Computed values

Q: What does r²SCAN give for orthorhombic Y2Co5Zn5 intermetallic in Pmmm?
A: The net magnetic moment is 0.6 μB/atom.

Q: What does r2SCAN+rVV10 give for rhombohedral MnGe2Se4 in R-3m?
A: The net magnetic moment is 0.0 μB/atom.

Q: What does r2SCAN+U give for triclinic Li4Cu3Cr3Te2O16 in P1?
A: The net magnetic moment is 0.1 μB/atom.

Q: What does r²SCAN give for D022 CrNi3?
A: The net magnetic moment is 0.1 μB/atom.

Q: What does r2SCAN+rVV10 give for monoclinic C14H14CoN8O2 in P2_1/c?
A: The net magnetic moment is 0.0 μB/atom.

Q: What does r²SCAN give for V3RhAu in I4mm?
A: The net magnetic moment is 0.0 μB/atom.

Q: What does r2SCAN+rVV10 give for rhombohedral TcH6F12 in R-3?
A: The net magnetic moment is 0.1 μB/atom.

Q: What does r²SCAN give for hexagonal scandium magnesium carbide Sc3MgC in P6_3/mmc?
A: The net magnetic moment is 0.2 μB/atom.

Task: estimate the r²SCAN result for tetragonal magnesium ruthenium germanide Mg2Ru2Ge in P4/mbm.
Answer: net magnetic moment 0.1 μB/atom

Task: estimate the r2SCAN+U result for BaInVF6 in P3m1.
Answer: net magnetic moment 0.2 μB/atom

Task: estimate the r²SCAN result for hexagonal Sc2RuGa3 intermetallic in P6_3/mmc.
Answer: net magnetic moment 0.1 μB/atom

Task: estimate the r2SCAN+rVV10 result for triclinic Rb4GeTcS6 in P1.
Answer: net magnetic moment 0.0 μB/atom

Task: estimate the r2SCAN+U result for orthorhombic K2Mn3(SO4)3(OH)2·2H2O in Cmc2_1.
Answer: net magnetic moment 0.2 μB/atom

Task: estimate the r2SCAN+U result for cubic strontium lanthanum iron oxide Sr3LaFe4O12 in Im-3m.
Answer: net magnetic moment 0.8 μB/atom

Task: estimate the r²SCAN result for tetragonal yttrium manganese copper silicide YMnCuSi2 in I-4m2.
Answer: net magnetic moment 0.7 μB/atom

Task: estimate the r²SCAN result for NiPd3 in Pmm2.
Answer: net magnetic moment 0.5 μB/atom

Task: estimate the r²SCAN result for triclinic rubidium mercury palladium fluoride RbHgPd2F8 in P-1.
Answer: net magnetic moment 0.1 μB/atom

Task: estimate the r2SCAN+U result for trigonal potassium cerium uranium oxide K3CeU2O9 in P3m1.
Answer: net magnetic moment 0.1 μB/atom

Task: estimate the r²SCAN result for Ba2Sr8Mg in P4/mmm.
Answer: net magnetic moment 0.0 μB/atom

Task: estimate the r²SCAN result for AgCrTeO6 in Cc.
Answer: net magnetic moment 0.0 μB/atom

Task: estimate the r²SCAN result for tetragonal La2ZrAg intermetallic in P4/mmm.
Answer: net magnetic moment 0.0 μB/atom

Task: estimate the r²SCAN result for ScTaSn in P4/nmm.
Answer: net magnetic moment 0.1 μB/atom

Task: estimate the r2SCAN+rVV10 result for Ba4RhAuCl2 in P2/m.
Answer: net magnetic moment 0.0 μB/atom

Q: What does r2SCAN+U give for SrFe3(CO3)4 in R3?
A: The net magnetic moment is 0.0 μB/atom.